| formula | space group | system | method | remark | result |
|---|---|---|---|---|---|
| the gas-phase dissociative ionization e⁻ + ZnBrI → ZnI + Br⁺ + 2 e⁻ | - | - | ωB97M-V//ωB97X-D3(BJ) | not checked against measurements | thermochemical threshold energy at 0 K 15.44 eV |
| H_O in a-GaZnO (Ga:Zn = 1:2) | - | total charge 0, r(Ga–H) = 1.58 Å, r(H···O) = 2.70 Å to the nearest O | r2SCAN meta-GGA | a learned potential made the glass | Bader charge of H -0.44 e |
| the reaction CH3C(C)C(C)CH2* + O* → CH2C(C)C(C)CH2* + OH* on Ru(0001) | - | - | rev-vdW-DF2 | this method missed its lab check | activation barrier from the separately adsorbed reactants 1.62 eV |
| TiSi | Pnma | free-standing 0.76 nm diameter [100] nanowire, 20 atoms per repeat, as Ti10Si10 | r2SCAN meta-GGA | magnetic here, unlike the bulk, perhaps spuriously; functionals differ widely on its moments | largest atomic magnetic moment 0.78 μB; lowest atomic magnetic moment (negative if opposed to the largest) -0.20 μB; net sum of the atomic magnetic moments (per 20-atom cell) 2.64 μB |
| surface reaction Al(N(CH₃)₃)_ad → Al_ad + N(CH₃)₃_ad on the (111) facet of Cu | - | - | harmonic transition-state theory on optB88-vdW//rev-vdW-DF2 | the same calculation in rev-vdW-DF2 missed its lab check on barriers | log10 of the forward rate constant in s⁻¹ (200 °C) 5.9; log10 of the forward rate constant in s⁻¹ (300 °C) 7.2; log10 of the forward rate constant in s⁻¹ (400 °C) 8.1; log10 of the backward rate constant in s⁻¹ (300 °C, per site at unit coverages) 10.0 |
| gaseous SiF3(SMe)⁺ | - | doublet, cation of: trifluoro(methanethiolato)silane | ωB97X-D3(BJ) | - | Si-F distance (center to ligand) 1.549 Å; Si-S distance 2.221 Å; smallest F-Si-F angle 113 degrees; largest F-Si-F angle 114 degrees; smallest F-Si-S angle 104 degrees; largest F-Si-S angle 105 degrees |
| monoclinic ZrO₂ | P2₁/c | Zr-site La, charge +1, spin 1, about C1 symmetry, nucleus: Zr with 7 O at 2.03 to 2.33 Å, 3.96 Å from the atom with the most spin | PBEsol on HSE06 geometries | a lower, rearranged state exists; the isotropic part lacks core polarization | axial ⁹¹Zr hyperfine coupling b (A∥ = a + 2b) -2.25 MHz |
| amorphous InGaZnO₄ | - | O atom (bonded to 3 In and 1 Zn; to 3 In without the defect; 3.97 Å from the defect) at interstitial H (charge +1; as a hydroxyl; nearest metals Ga at 2.4 Å, Zn at 2.4 Å, Zn at 2.5 Å, Zn at 2.8 Å and Ga at 2.9 Å) | LAK on r2SCAN geometries | such values missed their lab check; a learned potential made the glass | quadrupole coupling C_Q of ¹⁷O 2.88 MHz |
| Al(111)/wz-AlN(0001)/Al(111) heterostructure under short-circuit conditions | - | 6-cation-plane slab, fcc Al epitaxially strained to the slab, atomically abrupt contacts, no domain walls | r2SCAN+rVV10 | not checked against measurements; the film is so thin that its interfaces distort its middle; an electrode reconstructed | out-of-plane zero-field polarization of the structure in the film's middle (counted from the layered hexagonal structure) 135.6 μC/cm²; electric displacement field in the film's middle 135.9 μC/cm²; out-of-plane strain in the film's middle (relative to the bulk at the same in-plane lattice) 0.1 % |
| beta-Si₃N₄ | - | complex formed by N-site C and Si-site C, charge 0, spin 1/2, on the N site with 3 Si at a mean 1.73 Å, about Cs symmetry, nucleus: Si with 3 N at 1.72 to 1.75 Å and 1 C at 1.86 Å, 1.86 Å from the atom with the most spin | DD-PBE0 on HSE06 geometries | - | net spin on the atom (in its Voronoi cell) 0.018 electrons |
| c-Si | - | complex formed by substitutional B and C in an interstitial position, charge 0, C2v symmetry, local vibrational mode: the 2nd highest of 4 | HSE06 at r2SCAN's lattice | - | harmonic wavenumber (64-site cell, one k-point) 807 cm-1 |
| isolated neutral B–Ta diatomic system | - | lowest state identified, negative values mean the tantalum end is negative | scalar-relativistic r2SCAN | - | dipole moment (1 Å apart) -0.21 D; dipole moment (1.1 Å apart) 1.91 D; dipole moment (1.2 Å apart) 3.31 D; dipole moment (1.3 Å apart) 3.85 D; dipole moment (1.4 Å apart) 4.03 D; dipole moment (1.5 Å apart) 2.66 D |
| •Si≡N3 defect near the interface of Si₃N₄ on polar-face Al₀.₂₅Ga₀.₇₅N | - | 1.0 Å into the amorphous Si3N4 from interface 2, the N face, (000-1), of Al0.25Ga0.75N against Si3N4, total charge +1, reaction: Si-H + H on an anion → bare Si + H2 | r2SCAN + harmonic transition-state theory | one path at one site in one model; only H's modes are counted, with one too many at the saddle; no tunnelling; not checked against measurements | kinetic isotope effect on the forward rate, hydrogen over deuterium (at 125 °C) 2.2; kinetic isotope effect on the forward rate, hydrogen over deuterium (at 400 °C) 1.4 |
| LuNiSn | Pnma | r2SCAN-optimized geometry with lattice parameters b < a < c | r2SCAN with spin–orbit coupling + Boltzmann transport with a constant mean free path | not checked against measurements | transverse orbital magnetoresistance Δρ/ρ (averaged over three axes, with field times mean free path at 100 T nm) 3.1 %; transverse orbital magnetoresistance Δρ/ρ (averaged over three axes, with field times mean free path at 1000 T nm) 60 %; longitudinal orbital magnetoresistance Δρ/ρ (averaged over three axes, with field times mean free path at 100 T nm) 1.3 %; longitudinal orbital magnetoresistance Δρ/ρ (averaged over three axes, with field times mean free path at 1000 T nm) 21 % |
| amorphous SiO₂ with 4.1 OH/nm² | - | band of the bend of OH bonded to Si (the highest in wavenumber of 3 such; one mode per cell) at the reacting site after the step O-H* + Hf(NEtMe)4 → O-Hf(NEtMe)3* + HNEtMe, slab model with a cell area of 1.5 nm² | rev-vdW-DF2 | such values missed their lab check in r2SCAN+rVV10; one small patch, and a learned potential made the glass; the product may have lower forms | harmonic wavenumber 1255 cm-1 |
| VSi₂ | P6₂22 | off-center C on the V site | r2SCAN + defect scattering theory | not checked against measurements; only the initial slope, as a whole at.% may add far less | residual resistivity in the dilute limit (averaged over directions) 70.4 μΩ cm per at.%; residual resistivity in the dilute limit (along a) 87.9 μΩ cm per at.%; residual resistivity in the dilute limit (along c) 35.2 μΩ cm per at.% |